First-principles data

With WC, we obtain for the (010) surface of CoRhAs2 in P21/m (7.0 Å film) (remark: doubtful: it includes the strain energy of another functional's geometry) a specific surface energy of 1.4 J/m^2. With MS1, we obtain for the (010) surface of Pb4Cd2S3Se3 in C2/m (film 12.4 angstroms in thickness) (remark: doubtful: it includes the strain energy of another functional's geometry) a specific surface energy of 0.3 J/m^2.